First-principles data

crystal & symmetry & method & result \\
\hline
tetragonal HfRhIrAl & I$\bar{4}$m2, #119 & DFT (r2SCAN) & plasma frequency 4.95 eV; Fermi-surface rms average of v$_{F}$ 8.31 ×10⁵ m/s; product of resistivity and mean free path 16.8 ×10⁻¹⁶ Ω m²; ω$_{p}$,min 1.21 eV; Drude plasma energy (maximum over directions) 8.41 eV; ρ × λ (best axis) 5.90 ×10⁻¹⁶ Ω m² \\
Y2RuAuGa4 & Amm2 & DFT (r2SCAN) & ρλ along the worst axis 27.3 ×10⁻¹⁶ Ω m² \\
monoclinic Rb$_{2}$TbDyS$_{4}$ & P2/m, #10 & r2SCAN+rVV10 shifted to the HSE06 gap & static refractive index n(0) 2.16; ε$_{∞}$ 4.65; RI at 589 nm 2.26; long-wavelength birefringence 0.089; optical birefringence at 589 nm 0.112; Abbe number 15 \\
CaLaP & I4/mmm & r2SCAN+rVV10 & mass density 4.44 g/cm^3 \\